{"compound": "amorphous indium gallium oxide with an atomic In:Ga ratio of 1:2", "system": "In atom (bonded to 5 O at 2.10 to 2.18 Å), sample 4, generated by quenching, no defect introduced", "method": "HSE06 on r2SCAN geometries", "remark": "such values missed their lab check, which had only other elements; a learned potential made the glass", "C_Q(¹¹⁵In) [MHz]": 256}
{"compound": "the aqueous equilibrium [Sc(NH2OH)(H2O)6]³⁺ ⇌ [Sc(NH2O)(H2O)5]²⁺ + H2O + H⁺", "system": "ligand, in any protonation state: hydroxylamine", "method": "PBE0-D3(BJ)/SMD//B3LYP-D4 with no outer waters and a literature proton hydration energy", "remark": "the same calculation in ωB97M-V/SMD missed its lab check; the method's mean absolute error on like measurements is 4.1 log units", "negative base-10 logarithm of the acid dissociation constant at 25 °C": -2.1}
{"compound": "α-AlF3(01-12) at the hexacoordinated surface site", "system": "reaction Al(N2H4)* + 3 F* → Al vacancy + AlF3(N2H4)(g) at a top Al atom (originally bonded to 6 F), in-plane supercell area: 1.92 nm2", "method": "r2SCAN+rVV10", "remark": "not checked against measurements; a state may be metastable", "ΔE_des of the etch product [eV]": 6.53}
{"compound": "aqueous complexation of [Hf(OH)2(H2O)6]²⁺ by C6H5NO2 yielding [Hf(C6H4NO2)(OH)(H2O)5]²⁺ + 2 H2O", "system": "ligand, in any protonation state: picolinate", "method": "r2SCAN-D4/SMD//B3LYP-D4 with no outer waters", "remark": "not checked against measurements, and ωB97M-V/SMD's mean absolute error on binding constants is 9.3 log units", "log K at 25 °C": 5.8}
{"compound": "initially clean asymmetric-dimer Ge(100)-p(2×2) with F added to a coverage of 4.7 × 10¹⁴ atoms/cm²", "system": "recoil ejection of F from the surface, 1.28 nm² slab at 0 K, outermost F launched along the outward normal, 1 bond to substrate Ge", "method": "RPBE on r2SCAN geometries", "remark": "the same calculation in r2SCAN missed its lab check on differences between elements' cohesive energies", "unrelaxed binding energy of F (cost of removal as a neutral atom, all atoms fixed) [eV]": 4.51}
{"compound": "pristine (0001) facet of hexagonal-phase La2O3", "system": "Cl atom (bonded to Mo) of intact adsorbed MoO2Cl2, at a coverage of 0.83/nm²", "method": "HSE06 ΔSCF on r2SCAN+rVV10 geometries", "remark": "its lab check passed, but had no case like this; a little less sure, as it converged slowly", "BE(Cl 2p3/2) relative to E_vac of the surface prior to adsorption (single-line experimental calibration) [eV]": 203.04}
{"compound": "a-InGaZnO (In:Ga:Zn = 3:2:1)", "system": "Ga atom (bonded to 4 O; 3.43 Å from the defect) at interstitial H (charge -1; as a hydroxyl; nearest metals Ga at 2.5 Å, In at 2.6 Å, Zn at 2.6 Å, Zn at 3.0 Å and In at 3.1 Å)", "method": "DFT-r2SCAN", "remark": "such values missed their lab check; a learned potential made the glass; it may ionize in a larger cell; metals trap two of the electrons, and in HSE06 such forms are almost never as stable as charge +1; includes a lasting rearrangement of the glass", "⁷¹Ga C_Q [MHz]": -11.1, "asymmetry ηQ of the quadrupole coupling tensor": 0.41}
{"compound": "bulk SnF4", "space_group": "I4/mmm", "system": "etch reaction SnF4(s) + NH3(g) → SnF3(NH2)(g) + HF(g)", "method": "RPBE//r2SCAN+rVV10", "remark": "only r2SCAN+rVV10 has a lab check's verdict", "energy change of the overall reaction per etched atom [eV]": 0.62}
{"compound": "wurtzite GaN", "space_group": "P63mc, #186", "system": "Rh incorporated on the Ga sublattice, charge -1, spin 3/2, about C3v symmetry, nucleus: Ga with 4 N at 1.90 to 1.97 Å, 3.19 Å from the atom with the most spin, mean of 3 alike", "method": "DFT-HSE06", "remark": "the isotropic part lacks core polarization", "⁶⁹Ga A-tensor eigenvalue of least magnitude [MHz]": 2.18, "⁶⁹Ga principal hyperfine coupling constant (second largest in magnitude) [MHz]": 3.70, "⁶⁹Ga A-tensor eigenvalue of largest magnitude [MHz]": 4.70}
{"compound": "6-layer WSe2 slab with layer registry AbA BcB CaC AbA CaC BcB, anions in capitals", "system": "stacking notation starts at the bottom, capitals mark anions", "method": "optB86b-vdW", "remark": "not checked against measurements", "V_2 − V_1 (mean electrostatic potential at each layer's atoms, layers numbered from the bottom) [mV]": -41.0, "V_3 − V_2 (mean electrostatic potential at each layer's atoms, layers numbered from the bottom) [mV]": -50.7, "V_4 − V_3 (mean electrostatic potential at each layer's atoms, layers numbered from the bottom) [mV]": -48.8, "V_5 − V_4 (mean electrostatic potential at each layer's atoms, layers numbered from the bottom) [mV]": 48.9, "V_6 − V_5 (mean electrostatic potential at each layer's atoms, layers numbered from the bottom) [mV]": 41.0}
{"compound": "C on Ga's site with added H near the interface of Al2O3 on GaN(0001)", "system": "5.9 Å deep in GaN, interface 1, Ga-face (0001) GaN/Al2O3", "method": "DFT-HSE06", "remark": "one site in one model; not checked against measurements", "dissociation energy to interstitial H 5.1 Å inside the GaN, Fermi level at the bottom of the GaN conduction band [eV]": 2.93}
{"compound": "a-InGaZnO (In:Ga:Zn = 1:3:6)", "system": "Zn atom (bonded to 4 O; 4.00 Å from the defect) at interstitial H (charge +1; as a hydroxyl; nearest metals Zn at 2.4 Å, Zn at 2.4 Å, Zn at 2.5 Å, Ga at 2.6 Å and Zn at 2.6 Å)", "method": "LAK on r2SCAN geometries", "remark": "such values missed their lab check; a learned potential made the glass", "⁶⁷Zn NMR quadrupolar coupling parameter C_Q [MHz]": -14.9}
{"compound": "thermal atomic layer deposition of ruthenium from Ru(acac)2(CO)2 and Si2H6 on the Ru(10-11) surface", "system": "doses: 10 Pa for 2 s then 100 Pa for 10 s, with 5 s purges, acac: acetylacetonate", "method": "a mean-field microkinetic model on RPBE//rev-vdW-DF2 (worse than guessing on published processes)", "remark": "this model missed its lab check; the precursor already loosens a ligand as it lands; the model has no sink for the precursor's carbon, so any that stays limits growth; no growth of Ru, with solid Ru2Si3 favoured; that may be false, as this functional puts deposition too far uphill", "net growth per cycle (GPC) of Ru at 100 °C [atoms/nm²]": 0.00, "net growth per cycle (GPC) of Ru at 200 °C [atoms/nm²]": 0.00, "net growth per cycle (GPC) of Ru at 300 °C [atoms/nm²]": 0.00, "net growth per cycle (GPC) of Ru at 400 °C [atoms/nm²]": 0.00}
{"compound": "a-InGaZnO (In:Ga:Zn = 5:1:6)", "system": "Ga atom (bonded to 5 O; to 4 O without the defect; 2.43 Å from the defect) at interstitial H (charge +1; as a hydroxyl; nearest metals Ga at 2.4 Å, In at 2.6 Å, Zn at 2.9 Å, In at 3.1 Å and In at 3.2 Å)", "method": "DFT-r2SCAN", "remark": "not checked against measurements; a learned potential made the glass; without the cell's charged background, about 0.2 eV higher per unit of positive charge; with the core hole its sign may differ", "initial-state ΔBE(Ga 1s) vs. the Ga mean in the defect-free film [eV]": 0.14, "initial-state Ga 1s core-level binding energy shift relative to the same atom in the defect-free structure [eV]": -0.07}
{"compound": "CH3O adsorbed on Ir(211) precovered with hexafluoroacetylacetonate at 1.6 per nm²", "system": "1.82 nm² cell, hfac: hexafluoroacetylacetonate", "method": "rev-vdW-DF2", "shortest interfacial O–Ir bond, adsorbate O to surface Ir [Å]": 2.08, "d_C–H of the adsorbed species [Å]": 1.10, "d_C–O of the adsorbed species [Å]": 1.44}
{"compound": "InGaZnO4 (amorphous, low density, 5.53 g/cm³)", "system": "Zn atom (bonded to 4 O; 3.36 Å from the defect) at an O vacancy holding one H (charge -1; as H on metal; the missing O was bonded to 1 Ga and 2 Zn; nearest metals Zn at 1.2 Å, Zn at 1.8 Å, Ga at 1.9 Å, Zn at 3.3 Å and Ga at 3.8 Å)", "method": "HSE06 on r2SCAN geometries", "remark": "such values missed their lab check; a learned potential made the glass; it may ionize in a larger cell; metals trap two of the electrons, and in HSE06 such forms are almost never as stable as charge +1; the sign means little, as η is near 1", "⁶⁷Zn NMR quadrupolar coupling parameter C_Q [MHz]": -17.2}
{"compound": "wurtzite-type ZnO with sodium substituted on 8.33% and gallium on 8.33% of the cation sites", "system": "zero pressure, single Zn40Na4Ga4O48 SQS realization, uniform (no nucleation or domain walls) switching through the layered hexagonal structure", "method": "DFT-r2SCAN", "remark": "not checked against measurements", "polarisation switching barrier [meV per formula unit]": 80.8, "ΔE(reversed − initial), same dopant site occupancy [meV per formula unit]": 3.9, "c-axis spontaneous polarization, half the polarization change on switching [μC cm⁻²]": 83.1}
{"compound": "bixbyite In2O3", "space_group": "Ia-3", "system": "Zr on In's site next to interstitial F, charge +1, spin 1/2, on the In site with 6 O at a mean 2.19 Å, about C1 symmetry, nucleus: In with 6 O at 2.11 to 2.22 Å, 4.67 Å from the atom with the most spin", "method": "r2SCAN on HSE06 geometries", "remark": "a lower, rearranged state exists", "indium-115 quadrupole coupling constant eQV_zz/h [MHz]": -100, "atomic spin population (Voronoi partitioning) [electrons]": 0.001}
{"compound": "homogeneous gas-phase conversion of IrCl(CO)3 to Ir(N(CH3)2)(CO)3 by ligand exchange with Al(N(CH3)2)3 releasing Al(N(CH3)2)2Cl", "method": "collision-limit rate theory on PW6B95-D3(BJ)//ωB97X-D3(BJ)", "remark": "not checked against measurements; no saddle was found, and the real rate may be far lower; the pair may be trapped as a complex", "common logarithm of an upper bound on the second-order rate coefficient in cm³ molecule⁻¹ s⁻¹ at 100 °C in the infinite-pressure limit": -11.0, "common logarithm of an upper bound on the second-order rate coefficient in cm³ molecule⁻¹ s⁻¹ at 200 °C in the infinite-pressure limit": -10.6, "common logarithm of an upper bound on the second-order rate coefficient in cm³ molecule⁻¹ s⁻¹ at 300 °C in the infinite-pressure limit": -10.3, "common logarithm of an upper bound on the second-order rate coefficient in cm³ molecule⁻¹ s⁻¹ at 400 °C in the infinite-pressure limit": -10.2}
{"compound": "cristobalite-like GeSe2", "space_group": "I-42d, #122", "system": "Mo interstitial", "method": "r2SCAN+rVV10", "remark": "the spin is unsure; a lower state may be missing", "number of unpaired electrons (q = +3)": 3, "number of unpaired electrons (q = +2)": 2, "number of unpaired electrons (q = +1)": 1, "number of unpaired electrons (q = 0)": 0.0, "m_loc(Mo), q = +3, PAW-sphere projection [Bohr magnetons]": 2.45, "m_loc(Mo), q = +2, PAW-sphere projection [Bohr magnetons]": 1.78}
{"compound": "HfO2", "space_group": "Pca21", "system": "Sr on Hf's site next to a vacancy of O, charge +1, spin 1/2, on the O site with 3 Hf at a mean 2.10 Å, about C1 symmetry, nucleus: O with 3 Hf at 2.12 to 2.16 Å and 1 Sr at 2.72 Å, 2.66 Å from the atom with the most spin", "method": "DFT-HSE06", "remark": "this charge is never the stable one; the electron may be partly the host's own; the sign means little, as η is near 1", "¹⁷O quadrupole coupling constant [MHz]": 1.66, "asymmetry of the EFG tensor": 0.99}
{"compound": "O-decorated Σ19 (116)/[1-10] STGB in BCC W", "system": "interstitial occupancy, solute areal density of 3.23×10¹⁴ cm⁻²", "method": "LAK + Landauer transport", "remark": "the same calculation in r2SCAN missed its lab check on pure metals' clean boundaries; the functionals differ widely on the added resistance; may not be converged", "ΔRA relative to the clean boundary [fΩ m²]": -0.12, "ASR (area-specific resistance) [fΩ m²]": 1.45, "mean electron reflection probability [%]": 52.9, "areal Landauer conductance [×10¹⁵ S/m²]": 0.3641}
{"compound": "the gas-phase addition MoO2Cl2 + HCOOH → MoO(HCOO)(OH)Cl2", "method": "PBE0-D3(BJ)//ωB97X-D3(BJ)", "remark": "not checked against measurements", "enthalpy of the singlet transition state relative to the separated reactants at 298 K [kJ mol⁻¹]": 5.7}
{"compound": "a 6-atom Ag cluster on bare RuAl(110)", "system": "lowest form found, unreacted with the surface", "method": "RPBE", "remark": "the same calculation in r2SCAN+rVV10 missed its lab check; a larger cell may hold a lower, longer shape", "Eb = [n E_adatom/slab − E_cluster/slab − (n − 1) E_slab]/n [eV]": 0.16, "dissociation energy for loss of one atom as an isolated adatom [eV]": 0.30, "excess energy per atom relative to the bulk metal [eV]": -0.14, "average energy per atom needed to remove all atoms of the cluster from the surface to vacuum as free atoms [eV]": 2.16, "dissociation energy into adsorbed 4-atom and 2-atom clusters [eV]": 0.37, "dissociation energy into adsorbed 3-atom and 3-atom clusters [eV]": 0.49}
{"compound": "a-InGaZnO (In:Ga:Zn = 2:1:2)", "system": "O atom (of a hydroxyl; neighbours Ga at 1.96 Å (which has 5 O), In at 2.26 Å (6 O), In at 2.26 Å (6 O); H at 1.004 Å; 1.0 Å from the defect) at interstitial H (charge +1; as a hydroxyl; nearest metals Ga at 2.5 Å, Ga at 2.5 Å, Zn at 2.6 Å, In at 2.7 Å and In at 2.7 Å), spectral broadening 1 eV, measured ZnO peak used as the energy calibration standard", "method": "r2SCAN with a full core hole", "remark": "such values missed their lab check; a learned potential made the glass; includes a lasting rearrangement of the glass", "E_onset (O K-edge, σ = 0.25 Mb) [eV]": 533.59, "centre of gravity of the oxygen K-edge X-ray absorption spectrum over 528–548 eV [eV]": 539.57, "energy position of peak 1 of 2 in the O K-edge X-ray absorption near-edge structure [eV]": 535.2, "O K-edge photoabsorption peak location (no. 2 of 2) [eV]": 539.4}
{"compound": "clean AlN(10-10) slab", "system": "C atom (in C6O5W; bonded to O and W, and to N of the surface) of reacted W(CO)6 (split into C6O5W (on Al and N) and O (on Al)), at a coverage of 1.08/nm²", "method": "r2SCAN ΔSCF on r2SCAN+rVV10 geometries", "remark": "its lab check passed, but had no case like this; other products may be lower; less sure, as electrons probably drifted into a level that the hole pulls down", "BE(C 1s) relative to E_vac of the surface prior to adsorption (single-line experimental calibration) [eV]": 291.71}
{"compound": "zircon (ZrSiO4)", "system": "Al incorporated on the Si sublattice complexed with a vacancy on the O sublattice, charge 0, spin 1/2, about Cs symmetry, nucleus: O with 1 Si at 1.63 Å and 2 Zr at 2.07 to 2.28 Å, 5.51 Å from the atom with the most spin", "method": "DFT-HSE06", "isotropic ¹⁷O HFCC [MHz]": -11.0, "A_dip(¹⁷O) (A∥ = A_iso + 2A_dip) [MHz]": -0.86, "¹⁷O quadrupole coupling constant [MHz]": -2.99, "asymmetry of the EFG tensor": 0.74, "atomic spin population (Voronoi partitioning) [electrons]": 0.006, "PAW-sphere s spin population of the atom [electrons]": 0.001}
{"compound": "gaseous PGMEA", "system": "name: 1-methoxy-2-propyl acetate", "method": "CCSD(T)//ωB97X-D3(BJ)", "remark": "not checked against measurements; the ion is at best metastable", "AEA to a weakly bound anionic complex of fragments [eV]": -0.17, "E(neutral) − E(anion) at the optimised anion geometry (weakly bound fragments) [eV]": 4.15}
{"compound": "near-interface Si dangling bond (back bonds: 2 Si, 1 O) in HfO2 on Si(001)", "system": "0.4 Å into the Si from interface 1, the upper (001) face of Si against HfO2, total charge +1, reaction: Si-H → bare Si + H in a nearby bond", "method": "DFT-HSE06", "remark": "one path at one site in one model; this method missed its lab check", "energy of the transition state relative to the final state [eV]": 0.90}
{"compound": "a-InGaZnO (In:Ga:Zn = 1:4:1)", "system": "O atom (bonded to 1 In and 2 Ga; 2.92 Å from the defect) at an O vacancy holding one H (charge -1; as H on metal; the missing O was bonded to 1 In, 1 Ga and 1 Zn; nearest metals Ga at 1.7 Å, In at 2.0 Å, Zn at 2.2 Å, Ga at 3.2 Å and Ga at 3.7 Å)", "method": "HSE06 on r2SCAN geometries", "remark": "such values missed their lab check; a learned potential made the glass; metals trap two of the electrons, and in HSE06 such forms are almost never as stable as charge +1", "¹⁷O C_Q [MHz]": 5.13}
{"compound": "extra Ni atom in hydrogenated amorphous silicon carbide (SiC:H) with 42% H", "system": "q = +1, midgap Fermi level, mean over the most stable site in each supercell", "method": "PBEsol on r2SCAN geometries", "remark": "not checked against measurements; the glass is a bond-switching model; the glass settled further in some cells", "solution energy referenced to bulk Ni [eV]": 2.28, "solution energy relative to an isolated Ni atom [eV]": -3.18}
{"compound": "rutile (TiO2)", "system": "Tc incorporated on the Ti sublattice, charge +2, spin 1/2, about C2 symmetry, nucleus: Ti with 6 O at 1.93 to 2.07 Å, 3.63 Å from the atom with the most spin, mean of 4 alike", "method": "PBEsol on HSE06 geometries", "remark": "not checked against measurements", "quadrupole coupling constant eQV_zz/h for titanium-47 [MHz]": -19.9}